DFT results

Q: What does LDA give for wurtzite boron phosphide (space group P6_3mc, No. 186) (pressurized to 10 GPa)?
A: The lowest optical phonon frequency at Γ (imaginary shown as negative) is 208.4 1/cm and the mean electronic dielectric constant ε_∞ is 9.158.
When BP (F-43m) at ambient pressure is measured, the electronic permittivity is 7.8 (300 K).

Q: What does SevenNet-0 (machine-learned potential) give for Pb2ZrTiO6 (PZT 50/50) (space group Pmm2, No. 25)?
A: The lowest optical phonon frequency at Γ (imaginary shown as negative) is 44.64 1/cm.

Q: What does Tersoff (force field) give for SiGe (space group R-3m, No. 166) (+2% biaxial (0001) strain at constant perpendicular cell length)?
A: The lowest optical phonon frequency at Γ (imaginary shown as negative) is 139.1 1/cm.

Q: What does PET-OMat-S (machine-learned potential) give for Cd3Mg2S4Se (space group Imm2, No. 44)?
A: The lowest optical phonon frequency at Γ (imaginary shown as negative) is 42.09 1/cm.

Task: estimate the SevenNet-0+D3(BJ) (machine-learned potential) result for a sheet of As2O3 (arsenic(III) oxide).
Answer: lowest optical phonon frequency at Γ (imaginary shown as negative) 51.47 1/cm

Q: What does PET-OMat-S (machine-learned potential) give for BeHgS2 (space group P3m1, No. 156)?
A: The lowest optical phonon frequency at Γ (imaginary shown as negative) is 63.96 1/cm.

Q: What does PET-OMat-S (machine-learned potential) give for Ba2AsVO6 (space group P4/mmm, No. 123)?
A: The lowest optical phonon frequency at Γ (imaginary shown as negative) is -292.9 1/cm.

Q: What does GGA-PBEsol give for GaAlSc4N6 (space group C2/m, No. 12) (+2.4% biaxial (001) strain at constant perpendicular cell length)?
A: The lowest optical phonon frequency at Γ (imaginary shown as negative) is -35.40 1/cm, the mean electronic dielectric constant ε_∞ is 9.569 and the n_∞ (orientational average) is 3.094.

Q: What does PET-MAD-S 1.6+D3(BJ) (machine-learned potential) give for PtZrS4 (space group P2/m, No. 10)?
A: The lowest optical phonon frequency at Γ (imaginary shown as negative) is -39.18 1/cm.

Q: What does GGA-PBEsol give for LiBiO3 (lithium bismuthate) (space group R3c, No. 161)?
A: The lowest optical phonon frequency at Γ (imaginary shown as negative) is 153.3 1/cm.

Task: estimate the PET-OMAD-S+D3(BJ) (machine-learned potential) result for GaIn3Te4 (space group Cm, No. 8).
Answer: lowest optical phonon frequency at Γ (imaginary shown as negative) 29.13 1/cm

Q: What does LDA give for CdNa2Ge (space group F-43m, No. 216) (remark: doubtful)?
A: The lowest optical phonon frequency at Γ (imaginary shown as negative) is 114.2 1/cm.

Task: estimate the GGA-PBE result for Rb2PdC2 (space group P-3m1) (+0.75% biaxial strain in the (0001) plane).
Answer: lowest optical phonon frequency at Γ (imaginary shown as negative) 36.77 1/cm, mean electronic dielectric constant ε_∞ 5.055 and n_∞ (orientational average) 2.248

Q: What does PET-OMAD-S (machine-learned potential) give for CdAg5Ge2 (space group Pmm2, No. 25)?
A: The lowest optical phonon frequency at Γ (imaginary shown as negative) is 46.37 1/cm.

Task: estimate the GGA-PBEsol result for GaInAsSb (space group R3m, No. 160).
Answer: lowest optical phonon frequency at Γ (imaginary shown as negative) 41.60 1/cm

Task: estimate the PET-OMat-S (machine-learned potential) result for CuMgAsBr (space group P4/mmm, No. 123).
Answer: lowest optical phonon frequency at Γ (imaginary shown as negative) 24.25 1/cm